| Crystal | Symmetry | Case | Method | Remark | Magnetic moment [μB per atom] |
|---|---|---|---|---|---|
| rubidium manganese antimonide RbMnSb | P4/nmm, #129 | - | PBEsol+U+SOC | - | 0.00 |
| MgMoF6 | Fm-3m | - | LDA+U | - | 0.25 |
| intermetallic Mn$_3$Fe$_3$Pt$_2$Ni$_2$ | P4mm, #99 | - | HSE06 | - | 2.29 |
| AlB2-type PuB$_2$ | P6/mmm, #191 | - | r2SCAN | not the ground state | 1.48 |
| intermetallic Fe$_3$Co$_3$Ni | I4mm, #107 | ε$_{biax}$ = +1.2% in the (110) plane | PBEsol | - | 1.81 |
| intermetallic Ni$_{10}$HgAu | C2/m, #12 | - | HSE12s | doubtful: the cells may be in different spin or electronic states, so their differences needn't come from the stated change | 0.81 |
| intermetallic CrFe$_2$Ru | I$\bar{4}$m2, #119 | - | BEEF-vdW | doubtful | 0.56 |
| FeI3 | R-3 | on the lattice of RuI3 | rVV10 | - | 1.07 |
| copper chromium gallium oxide Cu$_2$CrGaO$_4$ | P$\bar{3}$m1, #164 | parallel spin configuration | HSE06 | - | 0.38 |
| CoRu5Sn6 | C2/m | - | LDA | doubtful | 0.07 |
| strontium ruthenium zinc oxide Sr$_2$RuZnO$_6$ | C2/m, #12 | - | SOGGA | - | 0.20 |
| intermetallic Fe$_2$CoPd$_3$Ni$_2$ | R3m, #160 | at 3 GPa | r2SCAN | - | 1.28 |
| intermetallic Mn$_2$FePtNi$_2$ | P4mm, #99 | - | MS1 | - | 2.08 |
| L21 CrNi$_2$Al | - | - | LDA (VWN) | - | 0.77 |
| intermetallic Mn$_3$Pt$_2$Fe$_3$ | R$\bar{3}$m, #166 | - | PBEsol | not the ground state | 1.97 |
| Cr2P | Fm-3m | - | OFR2 | - | 1.25 |
| hafnium vanadium tungsten oxide HfVW$_2$O$_{10}$ | Cm, #8 | - | PBEsol | - | 0.04 |
| Ru3Co3Ni | I4mm | -1.5% biaxial strain in the (001) plane | r2SCAN | - | 1.16 |
| Ni7Ge | Fm-3m | - | LAK | - | 0.55 |
| intermetallic UGa | Cmmm, #65 | unrelaxed symmetry: Cmcm | LDA | doubtful | 0.22 |
| sodium uranium oxide Na$_2$UO$_3$ | C2/m, #12 | - | r2SCAN | - | 0.33 |
| holmium selenide HoSe | I4/mmm, #139 | - | LDA | - | 0.00 |
| WV$_2$S$_4$Se$_2$ | P3m1, #156 | - | r2SCAN+D3(BJ) | - | 0.21 |
| nickel bismuth fluoride NiBiF$_5$ | C2/c, #15 | parallel spin configuration | HSE06 | - | 0.29 |